Simulation summary

## SiClF3 adsorbed on Si-terminated tetragonal WSi2(112)
detailed balance with unit sticking on r2SCAN+rVV10//rev-vdW-DF2 results
remark: the same calculation in rev-vdW-DF2 missed its lab check on binding energies
log10 of the desorption rate constant in s⁻¹ (200 °C): 12.9
log10 of the desorption rate constant in s⁻¹ (300 °C): 13.3
log10 of the desorption rate constant in s⁻¹ (400 °C): 13.5

## Al(CH3)2Cp adsorbed on Al/Co-terminated CoAl(110)
detailed balance with unit sticking on optB88-vdW//rev-vdW-DF2 results
remark: the same calculation in rev-vdW-DF2 missed its lab check on binding energies; some starts fell apart, so it may be short-lived
log10 of the desorption rate constant in s⁻¹ (200 °C): 3.6
log10 of the desorption rate constant in s⁻¹ (300 °C): 6.6
log10 of the desorption rate constant in s⁻¹ (400 °C): 8.6

## MoO2Br2 adsorbed on the Mo (111) facet
detailed balance with unit sticking on rev-vdW-DF2 results
remark: this method missed its lab check on binding energies
log10 of the desorption rate constant in s⁻¹ (200 °C): -49.7
log10 of the desorption rate constant in s⁻¹ (300 °C): -37.8
log10 of the desorption rate constant in s⁻¹ (400 °C): -29.6

## chd adsorbed on Si-terminated tetragonal MoSi2(112), chd: 1,3-cyclohexadiene
detailed balance with unit sticking on RPBE//rev-vdW-DF2 results
remark: the same calculation in rev-vdW-DF2 missed its lab check on binding energies
log10 of the desorption rate constant in s⁻¹ (200 °C): 10.0
log10 of the desorption rate constant in s⁻¹ (300 °C): 11.4
log10 of the desorption rate constant in s⁻¹ (400 °C): 12.4

## CH3NC(CH3)NCH2 adsorbed on the Co (0001) facet
detailed balance with unit sticking on r2SCAN+rVV10//rev-vdW-DF2 results
remark: the same calculation in rev-vdW-DF2 missed its lab check on binding energies
log10 of the desorption rate constant in s⁻¹ (200 °C): -8.8
log10 of the desorption rate constant in s⁻¹ (300 °C): -4.0
log10 of the desorption rate constant in s⁻¹ (400 °C): -0.7

## CH2CCHC(CH2)OH on the silicon-terminated PtSi(011) surface, Miller index referred to axes b < a < c
detailed balance with unit sticking on optB88-vdW//rev-vdW-DF2 results
remark: the same calculation in rev-vdW-DF2 missed its lab check on binding energies
log10 of the desorption rate constant in s⁻¹ (200 °C): -12.7
log10 of the desorption rate constant in s⁻¹ (300 °C): -7.3
log10 of the desorption rate constant in s⁻¹ (400 °C): -3.5

## Al(N(CH3)2)3 on Al-terminated Al3Ta(110)
detailed balance with unit sticking on RPBE//rev-vdW-DF2 results
remark: the same calculation in rev-vdW-DF2 missed its lab check on binding energies
log10 of the desorption rate constant in s⁻¹ (200 °C): 8.2
log10 of the desorption rate constant in s⁻¹ (300 °C): 10.2
log10 of the desorption rate constant in s⁻¹ (400 °C): 11.6

## AlH2(N(CH3)2) adsorbed on Al-terminated γ-TiAl(110)
detailed balance with unit sticking on RPBE//rev-vdW-DF2 results
remark: the same calculation in rev-vdW-DF2 missed its lab check on binding energies
log10 of the desorption rate constant in s⁻¹ (200 °C): 3.0
log10 of the desorption rate constant in s⁻¹ (300 °C): 5.6
log10 of the desorption rate constant in s⁻¹ (400 °C): 7.4

## N2H4 adsorbed on the Cu (111) facet
detailed balance with unit sticking on rev-vdW-DF2 results
remark: this method missed its lab check on binding energies
log10 of the desorption rate constant in s⁻¹ (200 °C): 8.0
log10 of the desorption rate constant in s⁻¹ (300 °C): 9.2
log10 of the desorption rate constant in s⁻¹ (400 °C): 10.1

## cyclo-C(CHCH3)CHCHCHCH_ads at the Ir(211) surface
detailed balance with unit sticking on r2SCAN+rVV10//rev-vdW-DF2 results
remark: the same calculation in rev-vdW-DF2 missed its lab check on binding energies
log10 of the desorption rate constant in s⁻¹ (200 °C): -28.4
log10 of the desorption rate constant in s⁻¹ (300 °C): -20.1
log10 of the desorption rate constant in s⁻¹ (400 °C): -14.3

## cyclo[C(CHCH3)CHCHCHCH] adsorbed on Rh(111)
detailed balance with unit sticking on rev-vdW-DF2 results
remark: this method missed its lab check on binding energies
log10 of the desorption rate constant in s⁻¹ (200 °C): -19.2
log10 of the desorption rate constant in s⁻¹ (300 °C): -12.5
log10 of the desorption rate constant in s⁻¹ (400 °C): -7.9

## SiO adsorbed on the (110) facet of Mo3Si with Si as the terminating layer
detailed balance with unit sticking on rev-vdW-DF2 results
remark: this method missed its lab check on binding energies
log10 of the desorption rate constant in s⁻¹ (200 °C): -11.7
log10 of the desorption rate constant in s⁻¹ (300 °C): -6.8
log10 of the desorption rate constant in s⁻¹ (400 °C): -3.4

## RuO2 adsorbed on the (100) facet of RuAl with Al as the terminating layer
detailed balance with unit sticking on optB88-vdW//rev-vdW-DF2 results
remark: the same calculation in rev-vdW-DF2 missed its lab check on binding energies
log10 of the desorption rate constant in s⁻¹ (200 °C): -50.2
log10 of the desorption rate constant in s⁻¹ (300 °C): -38.4
log10 of the desorption rate constant in s⁻¹ (400 °C): -30.2

## SiBr3I adsorbed on the (10-12) facet of NbSi2 with Si as the terminating layer
detailed balance with unit sticking on rev-vdW-DF2 results
remark: this method missed its lab check on binding energies
log10 of the desorption rate constant in s⁻¹ (200 °C): 10.4
log10 of the desorption rate constant in s⁻¹ (300 °C): 11.4
log10 of the desorption rate constant in s⁻¹ (400 °C): 12.2

## Al(CH3CH(CH3)O)Cl2(ads) on Al3Ti(110) with outermost Al layer
detailed balance with unit sticking on rev-vdW-DF2 results
remark: this method missed its lab check on binding energies
log10 of the desorption rate constant in s⁻¹ (200 °C): -9.5
log10 of the desorption rate constant in s⁻¹ (300 °C): -4.7
log10 of the desorption rate constant in s⁻¹ (400 °C): -1.4

## Al(CH2CHCH2)(C2H5)2 adsorbed on the Al/Ni termination of NiAl(110)
detailed balance with unit sticking on optB88-vdW//rev-vdW-DF2 results
remark: the same calculation in rev-vdW-DF2 missed its lab check on binding energies
log10 of the desorption rate constant in s⁻¹ (200 °C): 3.2
log10 of the desorption rate constant in s⁻¹ (300 °C): 5.8
log10 of the desorption rate constant in s⁻¹ (400 °C): 7.7